Calculated properties

With r2SCAN+rVV10, we obtain for FrScPo₂ (P6₃/mmc) a basal-plane hole effective mass of 0.30 m_e.
With DFT (r2SCAN), we obtain for AcCoH₆ (R3̄m) a basal-plane hole effective mass of 12 m_e and a c-axis hole mass mh,c of 12 m_e.
With r2SCAN+rVV10, we obtain for PdC₁₀N₂H₁₀I₂ (C2/m) a mh* (24° from c*) of 2.1 m_e and a hole effective mass mh* at 10° to the [101̄] axis of 4.5 m_e.
With DFT (r2SCAN), we obtain for NaCuPaSe₃ (Cmcm) an effective hole mass parallel to a of 33 m_e.
Calculations on NaDyCu2F8 (I422) with DFT (r2SCAN) yield a basal-plane hole effective mass of 21 m_e.
With r2SCAN+rVV10, we obtain for ScSiSe₃ (R3̄) a basal-plane hole effective mass of 2.5 m_e and a c-axis hole mass mh,c of 1.6 m_e.
Calculations on BaHfV₂O₈ (P3̄m1) with DFT (r2SCAN) yield a basal-plane hole effective mass of 1.6 m_e.
Calculations on K₄Y₃NpSe₈ (R3̄m) with r2SCAN+rVV10 yield a basal-plane hole effective mass of 2.4 m_e and a c-axis hole mass mh,c of 47 m_e.
Calculations on Cs₄WF₁₀ (I4) with DFT (r2SCAN) yield a c-axis hole mass mh,c of 36 m_e.
Calculations on Ni₂V₂O₇ (nickel pyrovanadate) (C2/m) with r2SCAN+U yield a hole mass along the b-axis of 6.6 m_e, an effective hole mass along a direction tilted 9° from the c axis of 6.9 m_e and a hole mass 9° off the bc-plane normal of 12 m_e.
Calculations on KTlMnCl4 (P21/m) with r2SCAN+U+rVV10 yield an effective hole mass along a direction tilted 4° from the c axis of 7.0 m_e, a hole mass along the b-axis of 18 m_e and a hole mass 4° off the bc-plane normal of 34 m_e.
With r2SCAN+rVV10, we obtain for CsKGeBr4 (I4mm) a basal-plane hole effective mass of 0.11 m_e.
With DFT (r2SCAN), we obtain for Tl3Tm2ScS6 (C2/m) a hole effective mass mh* normal to the (001) plane of 0.19 m_e, a hole mass along the b-axis of 0.73 m_e and an effective hole mass parallel to a of 0.73 m_e.
Calculations on GeAsTe3 (P-31m) with r2SCAN+rVV10 yield a basal-plane hole effective mass of 0.42 m_e and a c-axis hole mass mh,c of 0.57 m_e.
With DFT (r2SCAN), we obtain for RbK₂PtO₄ (I4̄m2) a basal-plane hole effective mass of 4.2 m_e and a c-axis hole mass mh,c of 16 m_e.
Calculations on Na₂MgNiF₆ (P2₁/c) with r2SCAN+U yield a hole mass along the b-axis of 15 m_e, a hole mass 3° off the a-axis of 17 m_e and a mh* (3° from c*) of 40 m_e.
With DFT (r2SCAN), we obtain for Sc(SeO3)(OH) (P-1) a hole mass 6° off the a-axis of 3.9 m_e, an effective hole mass along a direction tilted 5° from the c axis of 6.0 m_e and a hole effective mass perpendicular to the ac plane of 7.0 m_e.
With DFT (r2SCAN), we obtain for Ga3VO7 (R3m) a basal-plane hole effective mass of 2.5 m_e and a c-axis hole mass mh,c of 2.4 m_e.
With DFT (r2SCAN), we obtain for K2Li3F5 (Amm2) a hole mass along the b-axis of 5.0 m_e and an effective hole mass parallel to a of 8.8 m_e.
With DFT (r2SCAN), we obtain for Li4FePo3O12 (P2) a hole mass along the b-axis of 4.9 m_e, a mh* (20° from c*) of 6.1 m_e and a hole mass 20° off the a-axis of 20 m_e.
With DFT (r2SCAN), we obtain for CaBiO(PO4) (P-1) an effective hole mass along a direction tilted 10° from the c axis of 1.2 m_e, a hole effective mass mh* at 12° to the [11̄0] axis of 1.8 m_e and a hole mass 27° off the bc-plane normal of 6.2 m_e.
With DFT (r2SCAN), we obtain for Ag₂BeGeS₄ (I4̄) a basal-plane hole effective mass of 1.3 m_e and a c-axis hole mass mh,c of 1.9 m_e.
With DFT (r2SCAN), we obtain for Li3PtSc3O8 (R-3m) a basal-plane hole effective mass of 2.6 m_e and a c-axis hole mass mh,c of 12 m_e.
With r2SCAN+U, we obtain for LiMgVF₆ (P4₂nm) a basal-plane hole effective mass of 12 m_e.